Crystal, Symmetry, System, Method, Remark, Result, lab value
cubic Hg4TeSe3, P-43m, -, SevenNet-l3i5 (machine-learned potential), -, atomic volume 32.4 A^3/atom, -
hexagonal Na6SbBi, P-6m2, "(11-20) face, 5.4 Å thick film", DFT-LDA, doubtful: it includes the strain energy of another functional's geometry, surface energy σ 0.34 J/m^2, -
WHfMo2Se8, Pmm2, -, DFT-LDA, -, calculated band gap 0.00 eV, -
Ni2CuAl3, P4mm, -, r²SCAN+rVV10, -, average DOS within approximately ±0.4 eV of the Fermi level 0.308 states/eV per atom, -
SrCaTe2, P4/mmm, "(110) surface, 16.2 Å film", r2SCAN meta-GGA, -, CBM depth below vacuum 2.57 eV, -
monoclinic Al4GaP5, Cm, "neutral Cu_i center, 30-atom supercell, referenced to the pure elements", MACE-MPA-0+D3(BJ) (machine-learned potential), -, formation enthalpy 1.57 eV, -
CsCl-type cobalt monoaluminide, -, -, DFT (PBE), -, lattice parameter a 2.851 Å; density 6.156 g/cm³; nearest-neighbor distance averaged over all atoms 2.469 Å; average distance d_avg from Al to the 8 nearest atoms 2.469 Å, "a = 2.86 Å (CsCl type), density = 6.14 g/cm³ (B2, from lattice parameters)"
3R-niobium(IV) sulfide, -, "freestanding sheet, layer count 3", r²SCAN+D3(BJ), -, average DOS within approximately ±0.2 eV of the Fermi level 0.921 states/eV per atom, -
pseudobrookite magnesium dititanate, -, "(001) face, 5.0 Å thick film", PW91, -, calculated minimum vertical band gap 3.038 eV, bulk MgTi2O5 (Cmcm): band gap = 3.6 eV (298 K)
C14 MoBe2, P6_3/mmc, "neutral v_Mo center, Be-rich case, periodic cell with 36 atoms", DFT (PBEsol), -, formation enthalpy 3.11 eV, -
orthorhombic CoFeSeTe, Pmm2, -, rev-vdW-DF2, -, average DOS within approximately ±0.2 eV of the Fermi level 0.546 states/eV per atom; average Fermi velocity 3.236 10⁵ m/s, -
orthorhombic GeSiO4, Cmmm, -, r2SCAN meta-GGA, doubtful: it includes the strain energy of another functional's geometry, heat of formation -2.35 eV/atom, -